Calculated properties

FeV4Ge3 (I4/mcm, #140) | DFT (r2SCAN) | average volume per atom 13.8 Å³/atom